r²SCAN on r²SCAN+rVV10 geometries gives a surface Zr atom (bonded to 6 O, and to O of the adsorbate; 1.2 Å below the adsorbate-free surface's top heavy atom) beside reacted EtCOOH (split into C3H5O2 (on Zr) and H (on O)) on hydroxylated m-ZrO2(-111) slab with 4.5 bridge-bonded OH per nm² of surface (adsorbate coverage of 0.75 per nm²) (remark: other products may be lower) a Bader charge of Zr (ground state) of 2.69 e and a Bader charge of Zr (with the core hole, counting its charge) of 2.73 e.